DFT results

## WMo2Pt in P42/mmc
AM05 results
density of states within about 0.2 eV of the Fermi level: 0.944 states/eV per atom

## trigonal Cr$_6$S in P$\bar{3}$1m, trigonal
DFT-LDA results
density of states within about 0.2 eV of the Fermi level: 0.906 states/eV per atom

## AlB2-type VB$_2$
r²SCAN+SOC results
density of states within about 0.2 eV of the Fermi level: 0.382 states/eV per atom

## Co2MnAl in P4/mmm
PBEsol+SOC results
density of states within about 0.2 eV of the Fermi level: 0.483 states/eV per atom
largest spin moment on one atom: 2.751 μB
largest orbital moment on one atom, in size: 0.021 μB